Calculated properties

| compound | space group | system | method | remark | result |
|---|---|---|---|---|---|
| Mo2N | I41/amd | free-standing 0.4 nm thick (001) film, 6 atomic layers | PBEsol on rescaled r²SCAN geometries | - | density of states at the Fermi level 0.714 states/(eV atom) |
| SiH3F(ads) → SiH3(ads) + F(ads) on Si-terminated tetragonal MoSi2(112) | - | - | rev-vdW-DF2 | this method missed its lab check | activation barrier from the adsorbed reactant 0.67 eV; energy of the transition state relative to the gas-phase reactant 0.38 eV |
| wurtzite AlN | P63mc | C on Al's site, charge +2, spin 1/2, about Cs symmetry, nucleus: C with 3 N at 1.41 Å, part of the defect, 2.76 Å from the atom with the most spin | r²SCAN on HSE06 geometries | - | net spin on the atom (in its Voronoi cell) 0.002 electrons |
| amorphous SiO2 with 4.1 OH per nm² | - | reaction O-H* + BuCN → O-(BuCN·H)* (BuCN = pentanenitrile), 1.45 nm² cell | HSE06-D3(BJ)//r²SCAN+rVV10 | not checked against measurements; one patch of a glass that a learned potential made; the slab has a lower form | reaction energy (from the separated reactants to the adsorbed products) -0.51 eV |
| Ta6Zn7 | R-3m | r2SCAN structure | hybrid DFT (HSE06) | - | product ρλ of resistivity and mean free path (constant mean free path, along a) 45.9 ×10⁻¹⁶ Ω m²; product ρλ of resistivity and mean free path (constant mean free path, along c) 21.3 ×10⁻¹⁶ Ω m²; product ρλ of resistivity and mean free path (constant mean free path, from the conductivity's mean over directions) 33.1 ×10⁻¹⁶ Ω m² |
| adsorbate-free Mo (110) facet | - | O atom (bonded to 3 Mo of the surface; one of 2 alike) of reacted RuO4 (split into ORu (on Mo) and 3 × O (on Mo)), coverage 0.89 per nm² | r²SCAN on r²SCAN+rVV10 geometries | other products may be lower | Bader charge of O (ground state) -1.09 e; Bader charge of O (with the core hole, counting its charge) -0.76 e; adsorbate's gain of Bader electrons with the core hole (which overstates the charge transfer) 0.70; range of the initial-state O 1s shifts over the like atoms (highest less lowest) 0.07 eV |
| Y2Al3Si2 | C2/m | r2SCAN structure, axes b < c < a | HSE06 + Boltzmann transport with a constant mean free path | not checked against measurements | transverse orbital magnetoresistance Δρ/ρ (averaged over three axes, with field times mean free path at 100 T nm) 1.3 %; transverse orbital magnetoresistance Δρ/ρ (averaged over three axes, with field times mean free path at 1000 T nm) 44 %; longitudinal orbital magnetoresistance Δρ/ρ (averaged over three axes, with field times mean free path at 100 T nm) 0.96 %; longitudinal orbital magnetoresistance Δρ/ρ (averaged over three axes, with field times mean free path at 1000 T nm) 32 % |
| amorphous Al2O3 with 7.2 OH per nm² | - | isopropoxodimethylaluminium adsorbed on a full inhibitor layer of aniline (bound by aniline + OH* → C6H6N* + H2O; 4.5 per nm²), 1.11 nm² cell, gas at 10 Pa | transition-state theory on ωB97M-V//r²SCAN+rVV10 | not checked against measurements; one patch of a glass that a learned potential made; the slab has a lower form; with estimated vibrations | log10 of the equilibrium fractional coverage by the intact molecule, ignoring reactions (250 °C) -8.5 |